Simulation summary

Si₄C₃Ge (P3m1, No. 156) | rev-vdW-DF2 | formation energy 0.03 eV per atom
Ga₃Al₃P₅As (P3m1, No. 156) | PET-OMat-S+D3(BJ) (machine-learned potential) | formation energy -0.45 eV per atom
La₂YAl₃O₉ (P3̄m1, No. 164) | MACE-MPA-0 (machine-learned potential) | formation energy -3.42 eV per atom
ScInN₂ (P4/nmm, No. 129) | AM05 (remark: doubtful: it includes the strain energy of another functional's geometry) | formation energy -1.01 eV per atom
LiV2O5 (Pmmn) | DFT-LDA (remark: doubtful: it includes the strain energy of another functional's geometry) | formation energy -2.77 eV per atom
Ba₄MgZnAs₄ (I222, No. 23) | PBE+D3(BJ) (remark: doubtful: it includes the strain energy of another functional's geometry) | formation energy -0.98 eV per atom
RuCu₃ (Cmmm, No. 65) | DFT (PBEsol) | formation energy 0.19 eV per atom
Sn₃Si₅Ge₈ (Pmm2, No. 25) | DFT (r2SCAN) (remark: doubtful: it includes the strain energy of another functional's geometry) | formation energy 0.08 eV per atom
KYSn₂O₆ (Amm2, No. 38), initial symmetry: Cm (No. 8) | SCAN | formation energy -2.36 eV per atom
NbFeGa (Pnma, No. 62) | DFT (PBE) | formation energy -0.21 eV per atom
TiAl₂ (Cmcm, No. 63) | MACE-MPA-0 (machine-learned potential) | formation energy -0.37 eV per atom
LaLuTaNbO8 (P2) | MACE-MPA-0 (machine-learned potential) | formation energy -3.34 eV per atom